Simulation summary

BLYP run on Ti4CoSi (space group I422, #97) finished: density of states within about 0.2 eV of the Fermi level = 1.385 states/eV per atom
DD-RSH-CAM run on GaCl2I (space group C2/m), at 4.5 GPa finished: computed smallest direct gap = 5.280 eV
BEEF-vdW run on KTaO3 (space group R-3) finished: energy relative to the Pm-3m structure = 13.27 meV/atom
PBEsol run on NaRa2O6Br (space group Fm-3m, #225) finished: electron effective mass = 0.41 electron masses
B1WC run on Bi2O2S (space group Pnnm, #58), at 4 GPa finished: computed band gap = 1.56 eV
r²SCAN run on MnAlSi (space group Pnma, #62) finished: volume = 11.8 Å³ per atom
CHGNet 0.3.0 (machine-learned potential) run on AlBNP (space group Pmm2, #25), -3% biaxial strain in the (010) plane (remark: doubtful: it relaxed to a cell whose proportions differ from the given one's by over 8%) finished: volume = 11.4 Å³ per atom
BEEF-vdW run on W2IrRh (space group P4/mmm, #123) finished: resistivity times mean free path, ρλ (in the basal plane) = 7.414 10⁻¹⁶ Ω m², resistivity times mean free path, ρλ (along c) = 11.62 10⁻¹⁶ Ω m²